DFT results

crystal, symmetry, case, functional, result
Ta4BTe8, Pbam, Cl_i center, r²SCAN+rVV10, binding energy of a single interstitial Cl atom 0.44 eV; relaxation volume Ω_rel of an interstitial chlorine atom 59.8 Å^3; Cl-induced change in net cell magnetic moment (one atom added) 0.00 μB
Y4Te3S2, C2/m, (001) surface, r2SCAN, surface energy 0.53 J m-2
Mg8Sn7SiAs16, I-4, -, HSEsol, calculated band gap 1.40 eV
rubidium metatitanate, Cmce, -, r2SCAN, Fröhlich coupling constant for electrons 7.73; electronic dielectric constant used for the polaron calculation 2.85; total (electronic + ionic) dielectric constant used for polaron modeling 7.8; ⟨ħω_LO⟩ 38 meV